DFT results

Ac1 K2 O5 Rh1 (Immm) | r²SCAN | nearest neighbours (Rh–O): 1.90 Å | nearest neighbours (K–O): 2.70 Å | nearest neighbours (Ac–O): 2.71 Å